Computed values

crystal	system	theory	remark	Gibbs energy rise at 25 °C (between the two points that set ωB97M-V's barrier) [kJ/mol]
aqueous-phase reaction of water with SiH(OSiH3)2–OSiH3 (hydrogen silsesquioxane cluster model) that breaks the Si–O bond	3 further explicit waters, in pure water, associative path	B3LYP-D4/C-PCM	this method missed its lab check	94.4
Si-O bond breaking by HF2⁻ (aqueous, SiO_xN_y cluster model Si(NH2)3-OSiH3)	3 further explicit waters, etchant at 1 mol/L, associative path	B3LYP-D4/C-PCM	this method missed its lab check; probably overstates the barrier, as another protonated group would leave first	79.0
hydrolytic cleavage of the silicon–carbon bond of the low-k organosilicate model compound Si(OSiH3)2(OH)-CH3 by H3O⁺ in aqueous acid	3 further explicit waters, etchant at 1 mol/L, dissociative path	B3LYP-D4/C-PCM	this method missed its lab check; probably too high, as the hydronium must stay beside the bond	190.6
aqueous Si–N bond cleavage in Si(NH2)F2-N(SiH3)2 (Si3N4 cluster model) by H2O with the assistance of H3PO4	3 further explicit waters, etchant at 1 mol/L, associative path	B3LYP-D4/C-PCM	this method missed its lab check; probably overstates the barrier, as another protonated group would leave first; ωB97M-V's Si-N barriers are far below those from measured etch rates	50.5
the aqueous cleavage of the Si-O bond of SiH3-OH by HF	3 further explicit waters, etchant at 1 mol/L, associative path	B3LYP-D4/C-PCM	this method missed its lab check	56.6
the aqueous cleavage of the Ge-Si bond of GeHF2-SiH3 (a cluster model of SiGe) by HF	3 further explicit waters, etchant at 1 mol/L, direct path with no adduct	B3LYP-D4/C-PCM	this method missed its lab check; ωB97M-V's barriers for Ge and SiGe are far above those from measured etch rates	195.5
the aqueous cleavage of the Si-O bond of Si(OH)3-OSn(OH)3 (a cluster model of a silicate of Sn) by water	3 further explicit waters, in pure water, associative path	B3LYP-D4/C-PCM	this method missed its lab check; the metal has fewer neighbors than in many solids, so may react far more easily than its film; the metal may hold too few waters; forms with a further bridge, which can be much lower, were left out	82.8
HF-assisted aqueous-phase reaction GeH2(GeH3)-GeH3 + H2O (Ge–Ge cleavage, Ge cluster model)	3 further explicit waters, etchant at 1 mol/L, direct path with no adduct	B3LYP-D4/C-PCM	this method missed its lab check; ωB97M-V's barriers for Ge and SiGe are far above those from measured etch rates	175.8